Simulation summary

1. CdCu8 (I4/mmm, #139): GGA-PBEsol volume per atom 12.2 Å^3/atom
2. Cd2Zr (I4_1/amd, #141), -1.5% (001) biaxial strain: GGA-PBEsol volume per atom 20.4 Å^3/atom
3. Ca2PtRh3 (R-3m, #166), P = 2.5 GPa: r²SCAN-L volume per atom 17.8 Å^3/atom
4. Ti5Ni3 (P4/mmm), -1.2% biaxial strain in the (001) plane: GGA-PBEsol volume per atom 13.8 Å^3/atom
5. AuOSY (Cmme, #67): HSE volume per atom 17.6 Å^3/atom
6. GePd5 (C2/m, #12): r²SCAN volume per atom 15.0 Å^3/atom
7. C3H7PO2 (P-1), at 1 GPa: r²SCAN+D3(BJ) volume per atom 9.3 Å^3/atom
8. Mg2PbSe2Te (P3m1, #156): LDA volume per atom 23.9 Å^3/atom